1. third transition state in the aqueous oxidation of the Si-Sb bond of SiH2(OH)-SbH2 (a cluster model of antimony-doped silicon) by peracetic acid, 3 further explicit waters, etchant at 1 mol/L, multistep oxidation; at this point: Si-O forms and Si-Sb breaks: ωB97M-V/SMD//B3LYP-D4 Si-Sb Wiberg bond order (bond to the leaving group) 0.53, intrinsic atomic orbital charge on the central Si 1.07 e, intrinsic atomic orbital charge on the leaving Sb 1.03 e, Si-O Wiberg bond order (forming bond) 0.04